| Compound | Space group | experiment | Method | Remark | Result |
|---|---|---|---|---|---|
| Sr2TiGeO6 | Fm-3m | - | PBEsol | - | G<sub>Hill</sub> 120.5 GPa; Hill Young's modulus E<sub>H</sub> 297.5 GPa; Hill-averaged Poisson ratio 0.234; longitudinal wave velocity of the polycrystalline aggregate 7.789 km s⁻¹; aggregate shear-wave velocity V<sub>S</sub> 4.587 km s⁻¹ |
| Fe3GaZn2 | P6/mmm | - | MACE-MPA-0 (machine-learned potential) | not the ground state | G<sub>Hill</sub> 50.19 GPa; Hill Young's modulus E<sub>H</sub> 131.2 GPa; elastic tensor component C<sub>11</sub> 194.8 GPa; elastic tensor component C<sub>12</sub> 102.4 GPa; elastic tensor component C<sub>13</sub> 55.53 GPa; elastic tensor component C<sub>33</sub> 204.2 GPa |
| B3N2P | I-4m2 | - | vdW-DF3-opt1 | - | G<sub>Hill</sub> 250.7 GPa; Hill Young's modulus E<sub>H</sub> 572.6 GPa; elastic tensor component C<sub>11</sub> 600.8 GPa; elastic tensor component C<sub>12</sub> 48.98 GPa; elastic tensor component C<sub>13</sub> 136.0 GPa |
| Al<sub>3</sub>AgAs<sub>2</sub>Te<sub>2</sub> | P-4m2 | - | PET-OMAD-S (machine-learned potential) | - | G<sub>Hill</sub> 22.83 GPa; Hill Young's modulus E<sub>H</sub> 60.39 GPa; elastic tensor component C<sub>11</sub> 93.64 GPa; elastic tensor component C<sub>12</sub> 29.57 GPa; elastic tensor component C<sub>13</sub> 45.71 GPa; elastic tensor component C<sub>33</sub> 81.26 GPa |
| Ca<sub>2</sub>N<sub>2</sub>S | C2/c | - | HSE06 | - | G<sub>Hill</sub> 31.18 GPa; Hill Young's modulus E<sub>H</sub> 78.65 GPa; Hill-averaged Poisson ratio 0.261; longitudinal wave velocity of the polycrystalline aggregate 6.125 km s⁻¹; aggregate shear-wave velocity V<sub>S</sub> 3.482 km s⁻¹; Debye characteristic temperature from elastic data 438.8 K |
| intermetallic Y<sub>6</sub>NiPdAg<sub>4</sub> | C2/m | - | MACE-MPA-0 (machine-learned potential) | - | G<sub>Hill</sub> 29.52 GPa; Hill Young's modulus E<sub>H</sub> 77.60 GPa; maximum zone-centre phonon frequency ω<sub>max</sub> of the modelled cell 135.2 cm^-1; formation energy referenced to the P-3m1 phases of Y<sub>3</sub>PdAg<sub>2</sub> and Y<sub>3</sub>NiAg<sub>2</sub> -0.283 meV atom⁻¹; Hill-averaged Poisson ratio 0.314; longitudinal wave velocity of the polycrystalline aggregate 4.019 km s⁻¹ |
| Zn<sub>3</sub>Mg<sub>2</sub>Se<sub>4</sub>Te | Imm2 | - | SevenNet-0 (machine-learned potential) | - | G<sub>Hill</sub> 17.11 GPa; Hill Young's modulus E<sub>H</sub> 45.93 GPa; Hill-averaged Poisson ratio 0.342; longitudinal wave velocity of the polycrystalline aggregate 4.037 km s⁻¹; aggregate shear-wave velocity V<sub>S</sub> 1.979 km s⁻¹; Debye characteristic temperature from elastic data 222.9 K |
| NbIrSi (niobium iridium silicide) | F-43m | - | PET-MAD-S 1.6 (machine-learned potential) | - | G<sub>Hill</sub> 82.72 GPa; Hill Young's modulus E<sub>H</sub> 216.9 GPa; elastic tensor component C<sub>11</sub> 277.7 GPa; elastic tensor component C<sub>12</sub> 148.3 GPa; elastic tensor component C<sub>44</sub> 97.50 GPa; Hill-averaged Poisson ratio 0.311 |
| Hg<sub>6</sub>SSe<sub>5</sub> | P3m1 | - | PET-OMat-S (machine-learned potential) | - | G<sub>Hill</sub> 14.82 GPa; Hill Young's modulus E<sub>H</sub> 39.72 GPa; elastic tensor component C<sub>11</sub> 62.18 GPa; elastic tensor component C<sub>12</sub> 34.39 GPa; elastic tensor component C<sub>13</sub> 27.27 GPa; elastic tensor component C<sub>33</sub> 70.48 GPa |
| CdHg<sub>4</sub>Te<sub>5</sub> (cadmium mercury telluride) | I-4 | Hg0.8Cd0.2Te (alloy, F-43m): Young's modulus = 48.1 GPa (single crystal, (111) face, Bridgman-grown) | Stillinger-Weber (force field) | - | G<sub>Hill</sub> 15.43 GPa; Hill Young's modulus E<sub>H</sub> 41.27 GPa; elastic tensor component C<sub>11</sub> 60.35 GPa; elastic tensor component C<sub>12</sub> 32.10 GPa; elastic tensor component C<sub>13</sub> 34.62 GPa; elastic tensor component C<sub>33</sub> 57.82 GPa |
| SrGa<sub>2</sub>Ge<sub>2</sub> (strontium gallium germanide) | P-3m1 | - | PET-OMat-S (machine-learned potential) | doubtful: the cell is unstable against strain in DFT | G<sub>Hill</sub> 19.94 GPa; Hill Young's modulus E<sub>H</sub> 51.88 GPa; elastic tensor component C<sub>11</sub> 76.63 GPa; elastic tensor component C<sub>12</sub> 23.71 GPa; elastic tensor component C<sub>13</sub> 29.82 GPa; elastic tensor component C<sub>33</sub> 70.78 GPa |
| MnPt5 | P4/mmm | - | MACE-MPA-0 (machine-learned potential) | not the ground state | G<sub>Hill</sub> 63.93 GPa; Hill Young's modulus E<sub>H</sub> 175.7 GPa; elastic tensor component C<sub>11</sub> 333.6 GPa; elastic tensor component C<sub>12</sub> 150.8 GPa; elastic tensor component C<sub>13</sub> 204.7 GPa; elastic tensor component C<sub>33</sub> 304.6 GPa |
| WSiGe | P3<sub>2</sub>12 | - | BEEF-vdW | - | G<sub>Hill</sub> 121.3 GPa; Hill Young's modulus E<sub>H</sub> 300.9 GPa; elastic tensor component C<sub>11</sub> 348.8 GPa; elastic tensor component C<sub>12</sub> 75.63 GPa; elastic tensor component C<sub>13</sub> 130.5 GPa; elastic tensor component C<sub>33</sub> 376.0 GPa |
| BaMnP | P4/nmm | - | SevenNet-0 (machine-learned potential) | - | G<sub>Hill</sub> 12.90 GPa; Hill Young's modulus E<sub>H</sub> 33.34 GPa; elastic tensor component C<sub>11</sub> 71.76 GPa; elastic tensor component C<sub>12</sub> 20.87 GPa; elastic tensor component C<sub>13</sub> 10.04 GPa; elastic tensor component C<sub>33</sub> 34.14 GPa |
| Li<sub>2</sub>SiS<sub>3</sub> | Cc | - | PBEsol | - | G<sub>Hill</sub> 15.90 GPa; Hill Young's modulus E<sub>H</sub> 41.79 GPa; Hill-averaged Poisson ratio 0.314; longitudinal wave velocity of the polycrystalline aggregate 5.418 km s⁻¹; aggregate shear-wave velocity V<sub>S</sub> 2.820 km s⁻¹ |
| intermetallic MgLa<sub>3</sub>Y<sub>2</sub> | P4/mmm | - | MACE-MPA-0 (machine-learned potential) | - | G<sub>Hill</sub> 16.81 GPa; Hill Young's modulus E<sub>H</sub> 42.90 GPa; elastic tensor component C<sub>11</sub> 53.52 GPa; elastic tensor component C<sub>12</sub> 15.64 GPa; elastic tensor component C<sub>13</sub> 28.47 GPa; elastic tensor component C<sub>33</sub> 35.69 GPa |
| InLi<sub>2</sub>RbBr<sub>5</sub>Cl | P1 | - | PBEsol | - | G<sub>Hill</sub> 6.99 GPa; Hill Young's modulus E<sub>H</sub> 17.91 GPa; maximum zone-centre phonon frequency ω<sub>max</sub> of the modelled cell 288.4 cm^-1; formation energy referenced to the R-3 phases of RbLi<sub>2</sub>InCl<sub>6</sub> and RbLi<sub>2</sub>InBr<sub>6</sub> 0.909 meV atom⁻¹; Hill-averaged Poisson ratio 0.281; longitudinal wave velocity of the polycrystalline aggregate 2.577 km s⁻¹ |
| intermetallic WPt | P-1 | - | PET-OMat-S (machine-learned potential) | - | G<sub>Hill</sub> 99.12 GPa; Hill Young's modulus E<sub>H</sub> 265.2 GPa; Hill-averaged Poisson ratio 0.338; longitudinal wave velocity of the polycrystalline aggregate 4.492 km s⁻¹; aggregate shear-wave velocity V<sub>S</sub> 2.223 km s⁻¹; Debye characteristic temperature from elastic data 296.8 K |
| LiHg<sub>2</sub>TlS<sub>4</sub> (lithium mercury thallium sulfide) | I-42m | - | optB88-vdW | - | G<sub>Hill</sub> 12.46 GPa; Hill Young's modulus E<sub>H</sub> 33.95 GPa; elastic tensor component C<sub>11</sub> 47.88 GPa; elastic tensor component C<sub>12</sub> 36.77 GPa; elastic tensor component C<sub>13</sub> 36.94 GPa; elastic tensor component C<sub>33</sub> 52.71 GPa |
| Li2YInSeS3 | Pm | - | PET-OMat-S+D3(BJ) (machine-learned potential) | - | G<sub>Hill</sub> 32.34 GPa; Hill Young's modulus E<sub>H</sub> 80.59 GPa; Hill-averaged Poisson ratio 0.246; longitudinal wave velocity of the polycrystalline aggregate 4.781 km s⁻¹; aggregate shear-wave velocity V<sub>S</sub> 2.774 km s⁻¹; Debye characteristic temperature from elastic data 341.1 K |
| B<sub>4</sub>NP<sub>2</sub>As | Pmm2 | - | GFN1-xTB (tight binding) | - | G<sub>Hill</sub> 132.8 GPa; Hill Young's modulus E<sub>H</sub> 321.2 GPa; Hill-averaged Poisson ratio 0.209; hardness (Vickers, empirical estimate) 20.06 GPa; longitudinal wave velocity of the polycrystalline aggregate 9.795 km s⁻¹; aggregate shear-wave velocity V<sub>S</sub> 5.941 km s⁻¹ |
| BSeF | P3m1 | - | PET-MAD-S 1.6+D3(BJ) (machine-learned potential) | - | G<sub>Hill</sub> 24.48 GPa; Hill Young's modulus E<sub>H</sub> 58.82 GPa; elastic tensor component C<sub>11</sub> 162.6 GPa; elastic tensor component C<sub>12</sub> 31.52 GPa; elastic tensor component C<sub>13</sub> 2.80 GPa; elastic tensor component C<sub>33</sub> 22.10 GPa |
| In2Ga3Al2Sb7 | R3m | - | PBEsol | - | G<sub>Hill</sub> 25.85 GPa; Hill Young's modulus E<sub>H</sub> 65.92 GPa; elastic tensor component C<sub>11</sub> 86.85 GPa; elastic tensor component C<sub>12</sub> 31.93 GPa; elastic tensor component C<sub>13</sub> 26.79 GPa; elastic tensor component C<sub>33</sub> 95.02 GPa |
| Ba3GeSe5 | I4/mcm | - | MACE-MPA-0+D3(BJ) (machine-learned potential) | - | G<sub>Hill</sub> 19.56 GPa; Hill Young's modulus E<sub>H</sub> 49.29 GPa; elastic tensor component C<sub>11</sub> 52.52 GPa; elastic tensor component C<sub>12</sub> 19.65 GPa; elastic tensor component C<sub>13</sub> 27.85 GPa; elastic tensor component C<sub>33</sub> 53.84 GPa |